r2SCAN predicts that an N-terminated rock-salt TiN(111) barrier layer of 15 atomic planes between fcc Rh(111) leads (stack listed bottom to top, 9:7:9 surface unit cells, maximum strain 1.2%, twist between close-packed rows of successive crystals 19° then 19°, leads twinned) (remark: this method missed its lab check; an idealized interface; it has moments that may be an artifact) has a W$_{ad}$ between the TiN and the upper Rh of 2.03 J/m².
PBEsol gives the MnP-type NiSi(010) / 4 atomic planes of hcp Ti(0001) / MnP-type NiSi(010) junction (bottom-up layer order, 1:4:1 surface meshes in the common cell, largest strain 3.4%, in-plane misorientation of close-packed rows 13° between layers 1 and 2 and 13° between layers 2 and 3) (remark: the same calculation in r2SCAN missed its lab check; an idealized interface; a layer is distorted or partly rebuilt) an ideal work of adhesion between the titanium layer and the NiSi above it of 4.71 J/m².
r2SCAN+rVV10 gives the fcc Cu(111) / one sheet of 2H-TaS2 / fcc Cu(111) junction (listed from the bottom up, matched at 12:7:12 surface cells, strained by up to 0.4%, each crystal's close-packed rows turned from the last one's by 11° then 11°, the two leads aligned, taking the sheet's zigzag rows) (remark: the same calculation in r2SCAN missed its lab check; an idealized interface) a work of adhesion (between the 2H-TaS2 and the upper Cu) of 1.54 J/m².
PBEsol gives the hcp Ru(0001) / 3 atomic planes of Ta-terminated rock-salt TaN(111) / fcc Rh(111) junction (bottom-up layer order, 4:3:4 surface meshes in the common cell, largest strain 0.3%, in-plane misorientation of close-packed rows 30° between layers 1 and 2 and 30° between layers 2 and 3) (remark: the same calculation in r2SCAN missed its lab check; an idealized interface) a work of adhesion (W$_{adh}$) of the TaN interlayer to the lower Ru of 6.10 J/m² and a W$_{ad}$ between the TaN and the upper Rh of 6.18 J/m².
rev-vdW-DF2 gives Rh(111) under a methylated silica monolayer that faces it with 2 methyl groups and 2 hydroxyl groups per Si8O12 cell (a model of a low-k dielectric) (remark: not checked against measurements; an idealized interface) a work of adhesion of 0.217 J/m².
r2SCAN gives the bcc Mo(110) / 4 atomic planes of bcc Ta(110) / CsCl-type NiAl(110) junction (bottom-up layer order, 6:6:4 surface meshes in the common cell, largest strain 2.4%, in-plane misorientation of close-packed rows 0° between layers 1 and 2 and 16° between layers 2 and 3) (remark: this method missed its lab check; an idealized interface; a layer is distorted or partly rebuilt) a work of adhesion (between the lower Mo and the Ta) of 5.95 J/m² and an ideal work of adhesion between the tantalum layer and the NiAl above it of 3.71 J/m².
r2SCAN+rVV10 gives the coincidence interface of RuAl(110) with Ta-terminated WC-type TaN(0001) (periodic interface cell with 6:10 surface cells, 24.7° between the lattices, TaN strain 1.6% × -0.5%) (remark: the same calculation in r2SCAN missed its lab check; an idealized interface) a work of adhesion of 5.66 J/m².
PBEsol predicts that the Ir(111)/PtSi(010) interface (fcc/MnP structure) (lower crystal first, 15:3 ratio of surface cells, max. strain 2.9%, 4° between close-packed directions of adjacent crystals) (remark: the same calculation in r2SCAN missed its lab check; an idealized interface) has a work of adhesion between the lower Ir and the upper PtSi of 3.84 J/m².
RPBE predicts that the C11b MoSi2(110) / C54 TiSi2(001) junction (listed from the bottom up, strained by up to 2.8%, close-packed rows parallel, with a the shortest axis and c the longest) (remark: the same calculation in r2SCAN missed its lab check; an idealized interface) has a work of adhesion W$_{ad}$ of the MoSi$_2$ (lower)/TiSi$_2$ (upper) interface of 3.64 J/m².
RPBE gives the fcc Cu(111) / 4 atomic planes of bcc Ta(110) / hcp Ru(0001) junction (bottom-up layer order, 25:18:22 surface meshes in the common cell, largest strain 1.4%, in-plane misorientation of close-packed rows 10° between layers 1 and 2 and 5° between layers 2 and 3) (remark: the same calculation in r2SCAN missed its lab check; an idealized interface) a work of adhesion (between the lower Cu and the Ta) of 2.79 J/m² and a Ta/upper Ru interface work of adhesion of 4.57 J/m².
PBEsol predicts that the bcc Ta(110) / fcc Ir(111) junction (listed from the bottom up, matched at 5:6 surface cells, strained by up to 0.6%, each crystal's close-packed rows turned from the last one's by 19°) (remark: the same calculation in r2SCAN missed its lab check; an idealized interface) has a work of adhesion of Ir on Ta of 5.75 J/m².
PBEsol predicts that the coincidence interface of tetragonal MoSi2(110) with Ru(0001) (near-coincidence match 7:19, rotated through 4.2°, Ru layer strained in plane by 1.6% and 1.3%) (remark: the same calculation in r2SCAN missed its lab check; an idealized interface) has a work of adhesion of 4.57 J/m².